DFT results

crystal; symmetry; case; method; remark; isotropic ⁹¹Zr HFCC [MHz]
ZrHfO4; No. 7; La–H complex (La_Zr–H_i), polar orthorhombic phase, Hf and Zr in alternate (001) planes, charge -1, spin 1/2, about C1 symmetry, nucleus: Zr with 7 O at 2.12 to 2.38 Å and 1 H at 2.43 Å, with the most spin; HSE06; "hardly checked against measurements for such a metal; this charge is never the stable one; much of the isotropic part may be the PAW potential's error; the isotropic part is numerically unsure by about 3 MHz; the orbital term is left out, and may be large; the isotropic part lacks core polarization"; 80.8
monoclinic ZrO2; No. 14; Ge–Hf complex (Ge_Zr–Hf_Zr), charge +1, spin 1/2, about C1 symmetry, nucleus: Zr with 7 O at 2.03 to 2.22 Å, 2.22 Å from the atom with the most spin; PBEsol on HSE06 geometries; "the isotropic part is numerically unsure by about 3 MHz; the isotropic part lacks core polarization"; 7.66